1. calcium actinium niobium nitride (Ca2AcNbN4) in No. 31: r²SCAN nearest neighbours (Nb–N) 1.92 Å, nearest neighbours (Ca–N) 2.30 Å, nearest neighbours (Ac–N) 2.43 Å
2. La-Mg-Co compound LaMgCo2 in No. 38: r²SCAN nearest neighbours (Co–Co) 2.21 Å, nearest neighbours (Mg–Co) 2.75 Å, nearest neighbours (La–Co) 2.85 Å
3. La2Ir4AuGe3 in P-4m2: r²SCAN nearest neighbours (Ir–Ge) 2.43 Å, nearest neighbours (Ir–Au) 2.64 Å, nearest neighbours (La–Ir) 3.19 Å
4. Hf-Zr-Co compound HfZr2Co in No. 63: r²SCAN nearest neighbours (Hf–Co) 2.59 Å, nearest neighbours (Zr–Co) 2.60 Å
5. cesium lithium tungsten fluoride (Cs2LiWF6) in No. 59: r2SCAN+U nearest neighbours (Li–F) 1.94 Å, nearest neighbours (W–F) 2.06 Å, nearest neighbours (Cs–F) 2.95 Å
6. Rb4Ag3F10 in I4/mmm: r²SCAN nearest neighbours (Ag–F) 2.16 Å, nearest neighbours (Rb–F) 2.75 Å
7. sodium bismuth indium chloride (NaBiIn2Cl6) in No. 14: r2SCAN+rVV10 nearest neighbours (Bi–Cl) 2.71 Å, nearest neighbours (Na–Cl) 2.74 Å, nearest neighbours (In–Cl) 3.07 Å
8. europium manganese antimonide (EuMn2Sb2) in No. 164: r2SCAN+rVV10 nearest neighbours (Mn–Sb) 2.71 Å, nearest neighbours (Eu–Sb) 3.26 Å
9. potassium lithium protactinium oxide (K2LiPaO4) in No. 10: r²SCAN nearest neighbours (Pa–O) 2.04 Å, nearest neighbours (Li–O) 2.13 Å, nearest neighbours (K–O) 2.67 Å
10. Ca-Ni-Sn compound CaNi5Sn in No. 62: r²SCAN nearest neighbours (Ni–Ni) 2.40 Å, nearest neighbours (Ni–Sn) 2.57 Å, nearest neighbours (Ca–Ni) 2.79 Å
11. magnesium manganite in No. 88: r2SCAN+U nearest neighbours (Mn–O) 1.92 Å, nearest neighbours (Mg–O) 1.99 Å
12. hafnium titanium silicide (HfTiSi2) in No. 26: r²SCAN nearest neighbours (Si–Si) 2.42 Å, nearest neighbours (Hf–Si) 2.62 Å, nearest neighbours (Ti–Si) 2.64 Å
13. C16H32CuN14O6 in No. 2: r2SCAN+rVV10 nearest neighbours (O–H) 0.98 Å, nearest neighbours (N–H) 1.02 Å, nearest neighbours (C–H) 1.08 Å, nearest neighbours (C–O) 1.23 Å, nearest neighbours (N–N) 1.31 Å, nearest neighbours (C–N) 1.33 Å
14. Sc2FeRhGa4 in Amm2: r²SCAN nearest neighbours (Fe–Ga) 2.47 Å, nearest neighbours (Ga–Ga) 2.49 Å, nearest neighbours (Rh–Ga) 2.52 Å, nearest neighbours (Sc–Rh) 2.79 Å, nearest neighbours (Sc–Ga) 2.85 Å
15. La-Rh-Sn compound La2RhSn3 in No. 8: r²SCAN nearest neighbours (Rh–Sn) 2.63 Å, nearest neighbours (La–Rh) 3.11 Å, nearest neighbours (La–Sn) 3.26 Å
16. KScSnF6 in P3: r²SCAN nearest neighbours (Sc–F) 1.97 Å, nearest neighbours (Sn–F) 2.22 Å, nearest neighbours (K–F) 2.64 Å
17. nickel indium zirconium selenide (NiInZrSe3) in No. 11: r²SCAN nearest neighbours (Ni–Se) 2.37 Å, nearest neighbours (Zr–Se) 2.64 Å, nearest neighbours (In–Se) 3.13 Å
18. Sr-La-Pt compound Sr2LaPt9 in No. 166: r²SCAN nearest neighbours (Pt–Pt) 2.70 Å, nearest neighbours (La–Pt) 3.15 Å, nearest neighbours (Sr–Pt) 3.16 Å
19. V2Ni3Pt in Pmm2: r²SCAN nearest neighbours (V–Ni) 2.45 Å, nearest neighbours (Ni–Ni) 2.48 Å, nearest neighbours (V–Pt) 2.61 Å
20. Ba3Pt2Sn4 in C2/m: r²SCAN nearest neighbours (Pt–Sn) 2.63 Å, nearest neighbours (Ba–Sn) 3.60 Å
21. Zr-Co-Cu compound Zr5Co2Cu in No. 140: r²SCAN nearest neighbours (Zr–Co) 2.63 Å, nearest neighbours (Zr–Cu) 2.76 Å
22. Rb3GePSe7 in No. 2: r2SCAN+rVV10 nearest neighbours (P–Se) 2.16 Å, nearest neighbours (Ge–Se) 2.27 Å, nearest neighbours (Se–Se) 2.35 Å, nearest neighbours (Rb–Se) 3.42 Å
23. C6H11O5N in No. 1: r2SCAN+rVV10 nearest neighbours (H–O) 0.98 Å, nearest neighbours (H–N) 1.04 Å, nearest neighbours (C–H) 1.09 Å, nearest neighbours (C–O) 1.25 Å
24. Ta-V-Pt compound TaV2Pt in No. 131: r²SCAN nearest neighbours (V–V) 2.43 Å, nearest neighbours (Ta–Ta) 2.53 Å, nearest neighbours (V–Pt) 2.74 Å
25. calcium gallium molybdenum oxide (Ca2GaMoO6) in No. 14: r2SCAN+U nearest neighbours (Mo–O) 1.91 Å, nearest neighbours (Ga–O) 1.96 Å, nearest neighbours (Ca–O) 2.32 Å
26. strontium mercury nickel fluoride (SrHgNiF6) in No. 163: r2SCAN+U nearest neighbours (Ni–F) 2.01 Å, nearest neighbours (Hg–F) 2.30 Å, nearest neighbours (Sr–F) 2.44 Å
27. indium tin fluoride (InSnF3) in No. 11: r2SCAN+rVV10 nearest neighbours (Sn–F) 2.06 Å, nearest neighbours (In–F) 2.43 Å
28. Ca-Ag-Sn compound CaAg6Sn2 in No. 123: r²SCAN nearest neighbours (Ag–Sn) 2.76 Å, nearest neighbours (Ag–Ag) 2.85 Å, nearest neighbours (Ca–Sn) 3.52 Å
29. C6H16Br4N2Pb in No. 14: r2SCAN+rVV10 nearest neighbours (N–H) 1.03 Å, nearest neighbours (H–C) 1.08 Å, nearest neighbours (H–Br) 2.29 Å, nearest neighbours (Pb–Br) 2.99 Å
30. rhodium vanadium sulfide (RhV2S6) in No. 12: r2SCAN+rVV10 nearest neighbours (Rh–S) 2.30 Å, nearest neighbours (V–S) 2.35 Å
31. vanadium phosphide (V3P) in No. 82: r²SCAN nearest neighbours (V–V) 2.31 Å, nearest neighbours (V–P) 2.36 Å
32. Mg-Rh-In compound Mg2RhIn3 in No. 51: r²SCAN nearest neighbours (Mg–Rh) 2.68 Å, nearest neighbours (Rh–In) 2.73 Å